| Compound | Symmetry | System | Functional | Remark | ΔE vs. Cm order [meV/atom] |
|---|---|---|---|---|---|
| Hg2SSe | Cm | - | Stillinger-Weber (force field) | - | 1.449 |
| CdZn3O4 | P1 | P1 ordering, 42% unlike pairs | PBEsol | - | -0.002 |
| SnC8Si | P1 | P1 ordering, 80% unlike pairs | PBE | doubtful: it includes the strain energy of another functional's geometry | 16.50 |
| Ga3P2As | Cm | Imm2 order | PBE | - | -1.851 |
| InGa2AlSb4 | P1 | P1 ordering, 56% unlike pairs | MACE-MPA-0 (machine-learned potential) | - | 1.596 |
| Zn4Te3S | Cm | P1 ordering, 46% unlike pairs | PW91 | - | -9.361 |
| CoCu | C2/m | C2/m ordering | r²SCAN | doubtful: it includes the strain energy of another functional's geometry | 4.649 |
| Zr8C3N5 | C2/m | C2/m ordering, 29% unlike pairs | WC | doubtful: it includes the strain energy of another functional's geometry | 9.731 |
| In5NP3As | P1 | P1 order | PBE+D3(BJ) | - | -0.570 |
| SnGeSb2Te5 | P1 | P1 ordering, 44% unlike pairs | PBE0 | doubtful: it includes the strain energy of another functional's geometry | -0.787 |
| Sc2Nb2AuAg | P-1 | C2/m ordering | PET-OMat-S (machine-learned potential) | - | -3.520 |
| SnGe2Te3 | P1 | P1 ordering, 50% unlike pairs | PBEsol | - | -2.639 |
| Li3PSeS3 | Amm2 | - | PBE | - | 2.185 |
| In2GaAlN4 | P1 | P1 ordering, 56% unlike pairs | PET-OMat-S+D3(BJ) (machine-learned potential) | - | 0.359 |
| In2GeSiO7 | C2/m | C2/m ordering, 0% unlike pairs | revPBE | - | 3.937 |
| Zn4S2SeTe | P1 | P1 ordering, 50% unlike pairs | PET-OMat-S (machine-learned potential) | - | 6.453 |